Compound & Space group & Theory & Enthalpy of formation [eV atom⁻¹] \\
\hline
LiMn$_{2}$AlO$_{6}$ & R3, no. 146 & r2SCAN+U & -2.33 \\